First-principles data

crystal & case & functional & remark & result \\
\hline
W diffusion along the bcc-Mo Σ13 (510)[001] symmetrical tilt grain boundary & - & RPBE & the same calculation in r2SCAN missed its lab check & energy of the substitutional W above the most stable state of W there 0.00 eV; energy of the pair of substitutional W and a vacancy on Mo sites above the most stable state of W there 1.15 eV; energy of the W interstitial or interstitialcy above the most stable state of W there 1.35 eV \\
interfacial diffusion of W at the Mo(110)/TiN(111) coincidence interface with Ti-terminated TiN & near-coincidence 14:13 cell, rotated through 0.8°, TiN layer under 0.2% and -2.7% in-plane strain & RPBE & the same calculation in r2SCAN missed its lab check; an idealized interface & energy of the substitutional W above the most stable state of W there 0.00 eV; energy of the pair of substitutional W and a vacancy on Mo sites above the most stable state of W there 2.68 eV \\